Calculated properties

Compound & Space group & System & Method & Remark & Result \\
\hline
BeZn3S4 & P-43m & +1.6% uniaxial strain along [001] & N12 & - & average high-frequency dielectric constant 5.342; orientationally averaged refractive index in the long-wavelength limit 2.311; extraordinary minus ordinary refractive index 0.017 \\
PtHfBa2O6 & Fm-3m, no. 225 & - & PBEsol & - & cell volume per atom 13.4 A^3/atom \\
HfSn2SiO6 & R3, no. 146 & ε_biax = -1% in the (0001) plane & rVV10 & - & strain energy 2.302 meV per atom; average in-plane stress (tensile positive) -2.378 GPa \\
Cd3S2Te & P63mc, no. 186 & - & PBEsol+D3(BJ) & - & cell volume per atom 27.2 A^3/atom \\
PbCd4S3Te2 & R3m, no. 160 & at the lattice parameters of Cd4HgS3Te2 & PBEsol & without LO-TO splitting & highest Γ-point phonon frequency 307 cm⁻¹ \\
PbPtF6 & R-3, no. 148 & at the lattice parameters of PdPbF6 & PBEsol & - & static dielectric constant 8.6 \\
AgCu3Cl4 & I-42m, no. 121 & - & PBEsol & - & average electron effective mass 0.18 mₑ \\
α-germanium & - & - & MS1 & - & theoretical VBM–CBM gap 0.31 eV \\
Au2RbCsO4 & Amm2, no. 38 & - & MACE-MPA-0 (machine-learned potential) & - & VRH shear modulus G 14.90 GPa; VRH Young's modulus 39.03 GPa; maximum zone-centre phonon frequency ω_max of the modelled cell 572.0 cm⁻¹; E_mix (ref. RbAuO2 and CsAuO2, both Cmcm) 4.918 meV per atom; VRH Poisson's ratio 0.309; polycrystalline longitudinal sound velocity 3.048 km/s \\
Zn3MgCd2Te6 & P1, no. 1 & - & TASK & - & average electron effective mass 0.16 mₑ \\
Cu2MgSiSTe3 & Cm, no. 8 & - & HSE06 & - & theoretical minimum vertical band gap 1.777 eV; hole conductivity effective mass (directional harmonic mean) 0.359 mₑ \\
SnTi2AsTe2 & P-4m2, no. 115 & - & PBEsol+DMFT & - & theoretical VBM–CBM gap 0.00 eV \\